DFT results

[r2SCAN meta-GGA] Ca7La2Y2O9 (space group I4/mmm): elastic shear modulus = 61 GPa, elastic modulus = 147 GPa
[PET-MAD, harmonic, on a structure that the potential relaxed and DFT didn't] SnMo₂O₅ (space group No. 14): minimum optical mode frequency at Γ from a machine-learning force field (MLFF, imaginary modes negative) = 48 cm^-1, ω_max(Γ) (MLIP, no LO-TO splitting) = 670 cm^-1, lowest phonon frequency at cell-doubling wavevectors from a machine-learning potential (negative if imaginary) = 16 cm^-1, largest imaginary phonon frequency from a machine-learning potential (given as negative, 0 if none) = 0 cm^-1, phonon ω_max (MLIP) = 691 cm^-1, mean phonon frequency ⟨ω⟩ (MLIP) = 333 cm^-1
[r²SCAN+U] MnGeO4 (space group I41md), (100) surface: E_vac − E_VBM = 7.48 eV
[r2SCAN meta-GGA] MnAl₃ (space group No. 139): stabilisation energy of spiral magnetic order with respect to the lowest-energy collinear order = 0.0 meV per magnetic atom, spin rotation per unit length along the spiral propagation direction = 0 ° per nm, angle away from parallel or antiparallel alignment for the spiral's nearest rotating spins = 0.00 °, fractional lowering of the spin-twist energy by competing exchange = 60 %